First-principles data

r2SCAN meta-GGA predicts that Ag$_3$Rh(PO$_4$)$_2$ [C2/m, #12] has a m$_e$* of 0.63 m0.
r2SCAN meta-GGA gives CsBa2Ta3O10 [P4/mmm] a m$_e$* of 0.45 m0.
r2SCAN+rVV10 gives TiS$_2$Cl$_2$ [C2/m, #12] a m$_e$* of 4.00 m0.
r2SCAN meta-GGA predicts that CsCuF$_5$ [Immm, #71] has a m$_e$* of 0.81 m0.
r2SCAN meta-GGA gives MgC2 [P42/mnm] a m$_e$* of 0.44 m0.
r2SCAN meta-GGA gives La$_2$NpO$_6$ [C2/m, #12] a m$_e$* of 11.00 m0.
r2SCAN meta-GGA predicts that K$_3$Cu$_3$Th$_2$S$_7$ [Cmcm, #63] has a m$_e$* of 1.40 m0.
r2SCAN+U predicts that Ba2UO4 [Pbam] has a m$_e$* of 0.70 m0.
r2SCAN+rVV10 predicts that Ge2SeS3 [Cm] has a m$_e$* of 0.61 m0.
r2SCAN+rVV10 predicts that BiTe$_2$Br$_4$ [P$\bar{1}$, #2] has a m$_e$* of 2.00 m0.
r2SCAN meta-GGA gives Rb$_3$Ag$_2$HP$_4$O$_{14}$ [P$\bar{1}$, #2] a m$_e$* of 3.10 m0.
r2SCAN+U gives Ba$_2$MnSi$_2$O$_7$ [P4$_2$/mnm, #136] a m$_e$* of 0.51 m0.
r2SCAN+rVV10 gives La$_3$TiSe$_6$ [Cmc2$_1$, #36] a m$_e$* of 3.70 m0.
r2SCAN+rVV10 gives C12H10CuIN4 [P-1] a m$_e$* of 3.30 m0.
r2SCAN meta-GGA predicts that Rb$_2$AlHF$_4$ [P4/mmm, #123] has a m$_e$* of 1.20 m0.
r2SCAN+U+rVV10 predicts that VBr$_3$ [P$\bar{1}$, #2] has a m$_e$* of 5.10 m0.
r2SCAN+rVV10 gives C$_8$H$_6$CrO$_3$ [P2$_1$/c, #14] a m$_e$* of 12.00 m0.
r2SCAN+rVV10 predicts that RbYZnS$_3$ [Cmcm, #63] has a m$_e$* of 0.69 m0.
r2SCAN meta-GGA gives Zn3Ga2(SeO3)6 [P21/c] a m$_e$* of 6.00 m0.
r2SCAN meta-GGA predicts that BiAuF6 [P41212] has a m$_e$* of 31.00 m0.
r2SCAN+rVV10 gives NaCSO$_3$Cl$_3$·H$_2$O [P2$_1$/c, #14] a m$_e$* of 5.90 m0.
r2SCAN meta-GGA gives K$_2$NpPuO$_6$ [Fm$\bar{3}$m, #225] a m$_e$* of 3.80 m0.
r2SCAN meta-GGA gives Cs2AlP3O10 [P21/c] a m$_e$* of 0.52 m0.
r2SCAN meta-GGA gives SrGa2O4 [P21/c] a m$_e$* of 0.38 m0.